Computed values

We ran ωB97M-V with measured sublimation enthalpies and rev-vdW-DF2's formation energy of the solid on the reaction TaBr5(g) + 3/2 Si3H8(g) → TaSi2(s) + 5/2 SiBr2(g) + 6 H2(g) (remark: this method missed its lab check) and found that its enthalpy change of the reaction at 298 K is 0.62 eV.